Simulation summary

Tl₂PbSiTe₄ (space group I4̄2m) was studied in HSE06, where its calculated energy gap equals 1.05 eV.
When RbI (Fm-3m) is measured, the formation enthalpy is -328 kJ/mol (298 K). Within rev-vdW-DF2, B1 RbI is found to have a formation enthalpy of -1.53 eV per atom.